{"formula": "the reaction Hf(CH3O)* → Hf* + CH3O* on Si-terminated HfSi(210) (axes b < c < a)", "xc": "rev-vdW-DF2", "remark": "the saddle has no imaginary mode on a rigid slab", "Hf-O distance in the transition state (breaking bond) [Å]": 4.10, "net Bader charge on the adsorbate in the transition state [e]": -0.05, "zero-point correction to the forward barrier [eV]": -0.01}